compound, system, theory, remark, excess energy of O on a substitutional site over the most favorable O configuration there [eV], "relative energy of interstitial O, referenced to the most stable O state there [eV]"
"boundary diffusion of O along the commensurate (coincidence) Ir(111)/3C-SiC(111) interface, Si termination", "near-coincidence 4:3 cell, rotated through 30°, SiC layer under 1.9% and 1.9% in-plane strain", RPBE, the same calculation in r2SCAN missed its lab check; an idealized interface, 0.13, 0.00
O grain boundary diffusion along the Σ9 (221)[1-10] symmetric tilt boundary in fcc Ir, -, RPBE, the same calculation in r2SCAN missed its lab check, 0.00, 0.18
O diffusion along the Σ19 (116)[1-10] symmetric tilt grain boundary in bcc Mo, -, PBEsol, the same calculation in r2SCAN missed its lab check, 0.93, 0.00